Calculated properties

* monoclinic ZrO$_2$, vacancy–vacancy defect pair (V$_{\mathrm{O}}$–V$_{\mathrm{O}}$), charge -1, spin 1/2, on the O site with 4 Zr at a mean 2.21 Å and the O site with 4 Zr at a mean 2.21 Å, about Ci symmetry, nucleus: Zr with 6 O at 2.05 to 2.29 Å, 3.36 Å from the atom with the most spin, mean of 2 alike: PBEsol on HSE06 geometries (remark: not checked against measurements) quadrupole coupling eQVzz/h of ⁹¹Zr -30.8 MHz